1. Zn3CdS4 [P-4m2], Sb_Zn (site 1 of 2), 1 of 12 replaced: DFT-PBEsol M_tot per cell 0.926 μ_B, highest spin magnetic moment among all atomic sites 0.246 μ_B
2. PdCs2Sb2 [C2/c], Pt_Pd, 1 of 6 replaced: DFT-HSE06 (remark: doubtful: it includes the strain energy of another functional's geometry) substitution energy E_sub 0.1 eV
3. SrSb2Se4 [Fdd2], I substituting for Se (4-fold site), 1 in 16: DFT-HSE06 calculated maximum bandgap in the neighbourhood of the Fermi energy 1.280 eV, calculated E_LUMO − E_HOMO 0.000 eV
4. ZrI2, V_Zr^0 in a sheet, cell size N_atoms = 36: DFT-PBEsol EA 4.0 eV
5. ThNa2F6 [P-31m], V_F^0, cell size N_atoms = 27: DFT-PBEsol (remark: doubtful: the cell isn't fully relaxed) M_tot per cell 1 μ_B, highest spin magnetic moment among all atomic sites 0.129 μ_B
6. V2Co5Ni [I4/mmm]: DFT-r2SCAN (remark: doubtful) density of states within about 0.4 eV of the Fermi energy 0.618 states/eV per atom, spin polarisation near the Fermi level -77.43 %, highest spin magnetic moment among all atomic sites 1.116 μ_B, mixing enthalpy with respect to Pm-3m VCo3 and Pm-3m VNi3 -53.06 meV atom⁻¹
7. In4RbKCs2O4 [P1]: DFT (LDA) ΔEf -1.4 eV/atom
8. wurtzite BP, (10-10) surface plane, film thickness 8.3 Å: r²SCAN+D4 ionization energy 5.3 eV
9. Zn2Au2Sr [I4/mmm]: BEEF-vdW ΔEf -0.5 eV/atom
10. W7Ta [Pm-3], Mn_W (14-fold site), dopant: Mn, 1.79%: DFT-PBEsol (remark: doubtful) density of states within about 0.4 eV of the Fermi energy 0.505 states/eV per atom
11. Al2S3 [I41md]: DFT-r2SCAN ΔEf -1.2 eV/atom [expt.: Al2S3 (P61): formation enthalpy -724 kJ/mol, or -1.501 eV/atom (single crystal, 298 K)]
12. Cd5S4Se [R-3m], (11-20) surface, 5.8 Å film: DFT-HSE06 density of states within about 0.2 eV of the Fermi energy 0.138 states/eV per atom